Calculated properties

Cd5HgTe6 [P3m1] by PBEsol (remark: doubtful: it includes the strain energy of another functional's geometry) => formation energy per atom -0.32 eV per atom
Pb4Se3Te [R-3m, no. 166] by PET-MAD-S 1.6 (machine-learned potential) => formation energy per atom -0.64 eV per atom
ClITl2 [Amm2, no. 38] by r²SCAN+rVV10 => formation energy per atom -1.02 eV per atom
NbO4Ru [Cmmm, no. 65] by PBE (remark: doubtful: it includes the strain energy of another functional's geometry) => formation energy per atom -1.86 eV per atom
Co2CuIn [P3m1, no. 156] by LAK (remark: doubtful: it includes the strain energy of another functional's geometry) => formation energy per atom 0.38 eV per atom
SrCaZrTiO6 [Pmm2] by MACE-MPA-0 (machine-learned potential) => formation energy per atom -3.29 eV per atom
In4S2SeTe [P3m1, no. 156], ordered P3m1 structure with 12% unlike-atom pairs by PBE+D3(BJ) => formation energy per atom -0.45 eV per atom
S4SiSn [F-43m, no. 216] by PBEsol (remark: doubtful: it includes the strain energy of another functional's geometry) => formation energy per atom 0.18 eV per atom
Al3InN4 [P3m1, no. 156] by RPBE (remark: doubtful: it includes the strain energy of another functional's geometry) => formation energy per atom -0.91 eV per atom
Ir2NiAg2Cu7 [Pmm2] by PBE (remark: doubtful: it includes the strain energy of another functional's geometry) => formation energy per atom 0.22 eV per atom
Ag3Cu5O4 [C2, no. 5] by r2SCAN => formation energy per atom -0.41 eV per atom
C5Hf3W2 [I-4m2, no. 119] by SCAN (remark: doubtful: it includes the strain energy of another functional's geometry) => formation energy per atom -0.07 eV per atom
HfWTa2Si4 [Pm] by PET-OMat-S (machine-learned potential) => formation energy per atom -0.42 eV per atom
AlGa2InO6 [R3, no. 146] by SevenNet-l3i5 (machine-learned potential) => formation energy per atom -2.02 eV per atom
Al2AsSb [P3m1, no. 156] by r²SCAN+D4 => formation energy per atom -0.37 eV per atom
trigonal strontium digermanide by PET-OMat-S (machine-learned potential) => formation energy per atom -0.51 eV per atom